DFT results

Crystal & Space group & System & Functional & Calculated band gap [eV] & experiment \\
\hline
rutile TiO₂ & P4₂/mnm, no. 136 & at 4.5 GPa & PBE0 & 4.1 & TiO2 (rutile, P42/mnm) at ambient pressure: band gap = 3.03 eV \\
VMnCoAl & F-43m & on the lattice of NbMnCoAl & GGA-PBE & 0.0 & - \\
NaCl-type CeSb & - & +1% biaxial strain in the (001) plane & LDA & 0.0 & unstrained CeSb (Fm-3m): band gap = 0 eV (a metal, no gap) \\
SnGe₃O₈ & Pmmm, no. 47 & - & HSE06@PBE & 2.5 & - \\
BaTiO₃ & I4/m, no. 87 & +1% biaxial strain in the (001) plane & r²SCAN & 2.9 & unstrained BaTiO3 (perovskite, P4mm): band gap = 3.3 eV (approximate) \\
ScGaB2N4 & P-42m & -0.8% uniaxial strain along [110] & GW (G0W0@PBE) & 3.5 & - \\
InAl₂PAs₂ & Imm2, no. 44 & on the lattice of GaAl2PAs2 & PBE+D3(BJ) & 1.4 & - \\
CsCl-type TlBr & - & - & WC & 1.6 & band gap = 2.68 eV (cubic, 298 K) \\
AgCrSeTe & R3m & +3% biaxial strain in the (0001) plane, other dimensions held & MS2 & 0.6 & - \\
Na2LiS3 & Amm2 & at 4.5 GPa & PBE+D3 & 0.3 & - \\
Cr₃Ta₃C₄ & P3̄m1, no. 164 & at 5 GPa & r2SCAN+rVV10 & 0.0 & - \\
TiTaSi₂ & Pmmm, no. 47 & - & PW91 & 0.0 & - \\